DFT results

Within revPBE, BaSrTiSnO$_{6}$ (space group No. 82) is found to have a formation enthalpy of -2.54 eV atom⁻¹. Within LDA, Zr2CN (space group R-3m) (remark: doubtful: it includes the strain energy of another functional's geometry) is found to have a formation enthalpy of -1.59 eV atom⁻¹. ordered Al$_{2}$Zr$_{0.5}$Ti$_{0.5}$O$_{5}$ (space group No. 38) was studied in SevenNet-0 (machine-learned potential), where its formation enthalpy equals -3.07 eV atom⁻¹. Within r²SCAN, Ba3CdGe4Si (space group Cm) (remark: doubtful: it includes the strain energy of another functional's geometry) is found to have a formation enthalpy of -0.47 eV atom⁻¹.